Calculations on anatase-type ZrO2 in I41/amd (+2% biaxial strain in the (001) plane) with SevenNet-0 (machine-learned potential) yield an energy difference ΔE with respect to the unstrained lattice of 8.010 meV/atom and a mean biaxial stress (tension positive) of 4.262 GPa.
Calculations on orthorhombic Ge3 Pt8 Si1 in #25 with WC (remark: doubtful: it includes the strain energy of another functional's geometry) yield a formation enthalpy of -0.23 eV per atom.
With MACE-MPA-0 (machine-learned potential), we obtain for hexagonal N2 Ta1 Zr1 in #174 a polycrystalline shear modulus in the Voigt-Reuss-Hill approximation of 92.01 GPa, an isotropic Young's modulus in the Voigt–Reuss–Hill (VRH) scheme of 242.5 GPa, an elastic stiffness c11 of 347.6 GPa, an elastic stiffness c12 of 187.9 GPa, an elastic stiffness c13 of 136.8 GPa and an elastic stiffness c33 of 377.7 GPa.
With WC, we obtain for tetragonal Hf1 O7 Sr3 Zr1 in #107 an average electron effective mass of 0.51 m_e.
Calculations on monoclinic scandium(III) oxide (Sc2O3) in #12 (at p = 4 GPa) with DFT-LDA (remark: doubtful: it includes the strain energy of another functional's geometry) yield a ΔH relative to R-3c of 53.63 meV/atom.
Calculations on rhombohedral Al1 N4 Sc1 Y2 in #166 (biaxially strained by +1.5% in the (10-10) plane) with r2SCAN meta-GGA yield a mean atomic volume of 12.5 Å³/atom.
Calculations on rhombohedral Al9 Cr8 Ti13 in #160 with DFT (PBE) yield a maximum local spin moment of 3.020 μB.
Calculations on orthorhombic Ag1 Co1 in #59 with DFT (PBE) yield a mean atomic volume of 14.6 Å³/atom.
Calculations on KBiHf2O6 in Fm-3m with DFT (PBE) (remark: doubtful) yield an average electron effective mass of 0.26 m_e.
Calculations on CdHg4S5 in I-4m2 with SevenNet-0+D3(BJ) (machine-learned potential) (remark: without LO-TO splitting) yield a highest Γ-point phonon frequency of 269 cm^-1.
With GFN1-xTB (tight binding), we obtain for monoclinic elemental silicon (Si) in #12 (biaxially strained by -0.8% in the (001) plane) an energy difference ΔE with respect to the unstrained lattice of 1.157 meV/atom and a mean biaxial stress (tension positive) of -1.017 GPa.
With DFT (PBE), we obtain for rhombohedral Ca2 Mg1 O6 Zn3 in #146 a lattice constant a of 6.011 angstrom, a unit-cell parameter c of 16.04 angstrom, a density of 3.935 g/cm³, an average nearest-neighbor distance of 2.027 angstrom, a shortest Ca–neighbor distance in the first coordination shell of 2.183 angstrom and a longest Ca–neighbour distance in the first coordination sphere of 2.508 angstrom.